Simulation summary

## Li7CmO6 (P1, triclinic)
r²SCAN results
computed energy gap including spin-orbit interaction: 0.32 eV